crystal	case	functional	remark	result
amorphous InGaZnO4 of low density (4.75 g/cm³)	Ga atom (with a share of the trapped electrons; neighbours O at 1.84, 1.89 and 1.92 Å; nearest metal In at 2.62 Å; 3.68 Å from the defect) at interstitial H (charge -1; as a hydroxyl; nearest metals Ga at 2.4 Å, Zn at 2.5 Å, In at 2.5 Å, Zn at 3.0 Å and In at 3.0 Å)	DFT-r2SCAN	such values missed their lab check; a learned potential made the glass; it may ionize in a larger cell; metals trap two of the electrons, and in HSE06 such forms are almost never as stable as charge +1	quadrupole coupling C_Q of ⁷¹Ga 17.3 MHz; field-gradient asymmetry η 0.43
am-Ga2O3	Ga atom (bonded to 5 O; 3.93 Å from the defect) at interstitial H (charge +1; as a hydroxyl; nearest metals Ga at 2.5 Å, Ga at 2.7 Å, Ga at 2.8 Å, Ga at 2.8 Å and Ga at 2.8 Å)	HSE06 on r2SCAN geometries	such values missed their lab check; a learned potential made the glass; the sign means little, as η is near 1	quadrupole coupling C_Q of ⁷¹Ga 11.4 MHz